monoclinic intermetallic Nb₂Ru₇Co₃ in Pm, #6 / PBEsol / Nb-site bond length averaged over the 12 nearest neighbours 2.679 angstrom
monoclinic niobium germanide (Nb₂Ge₃) in C2/m, #12 / r²SCAN / Nb-site bond length averaged over the 12 nearest neighbours 2.911 angstrom